## orthorhombic MgSiN2(010) covered by TaN(10-11) [P-62m]
r2SCAN+rVV10 results
remark: this method failed a lab check: work of separation
W_sep: 2.27 J/m2

## cubic TiN(100) covered by cubic Cr(100)
r2SCAN+rVV10 results
W_sep: 3.90 J/m2
shortest interatomic distance across the interface: 1.96 angstrom
ΔΦ (Cr relative to TiN): 1.03 eV

## tetragonal ZnF2(100) covered by orthorhombic HfGe2(001)
r2SCAN+rVV10 results
shortest interatomic distance across the interface: 1.98 angstrom
interface dipole (ID): -0.615 eV

## Hf2Ta4N3(103) (No. 136)
DFT (r2SCAN) results
surface energy: 2.42 J/m2